Computed values

Task: estimate the r2SCAN meta-GGA result for orthorhombic CuAu14Si [Amm2].
Answer: intraband plasma frequency 5.06 eV, r.m.s. Fermi speed 7.54 ×10⁵ m/s, resistivity–mean free path product (ρλ) 15.6 ×10⁻¹⁶ Ω m², smallest intraband plasma frequency 4.83 eV, maximum plasma frequency 5.43 eV and ρλ along the most favorable axis 13.9 ×10⁻¹⁶ Ω m²

Q: What does r2SCAN+rVV10 give for orthorhombic Sr3InBi3 [Pnma]?
A: The incompressibility is 33 GPa.